## Zr12AgAl3 (P4/mmm), neutral Zr vacancy (site 2 of 5), 32-atom cell
r²SCAN results
mean outward shift of the defect site's first shell of neighbours: -0.069 Å
largest shift of a host atom: 0.157 Å

## CaMg₂Zn₉ (C2/m, #12), neutral zinc vacancy (V_Zn) (site 2 of 3), 36-atom cell
r²SCAN results
mean outward shift of the defect site's first shell of neighbours: -0.069 Å
largest shift of a host atom: 0.160 Å